First-principles data

1. O diffusion along the coincidence interface of Cu(111) with O-terminated α-quartz SiO2(0001), matched at 4:1 surface cells, rotated by 0°, SiO2 strained by 2.8% and 2.8%: RPBE (remark: the same calculation in r2SCAN missed its lab check; an idealized interface) barrier to interstitial diffusion of O along [-101] 0.89 eV
2. O diffusion along the Σ9 (221)[1-10] symmetric tilt grain boundary in fcc Cu: DFT-r2SCAN (remark: this method missed its lab check) barrier to interstitial diffusion of O along [1-10] 0.13 eV, barrier to interstitial diffusion of O along [11-4] 0.99 eV